1. InGa5As4Sb2 in P3m1, neutral As-on-Ga antisite (site 2 of 5), 36-atom cell: MS0 (remark: doubtful) net spin magnetic moment per cell 0.295 Bohr magnetons, maximum site-projected spin moment 0.054 Bohr magnetons
2. hexagonal PtBa in P63/mmc, aluminum at the platinum position (Al_Pt), 25% Al: WC (remark: doubtful) net spin magnetic moment per cell 0.108 Bohr magnetons, maximum site-projected spin moment 0.008 Bohr magnetons
3. monoclinic Al2CaSiO6 in Cc, antimony at the silicon position (Sb_Si), 1 in 4: r2SCAN+rVV10 net spin magnetic moment per cell 1 Bohr magnetons, maximum site-projected spin moment 0.227 Bohr magnetons
4. triclinic La2SrP2N6 in P-1, neutral phosphorus monovacancy (V_P), 33-atom cell: r2SCAN+D4 net spin magnetic moment per cell 1 Bohr magnetons, maximum site-projected spin moment 0.191 Bohr magnetons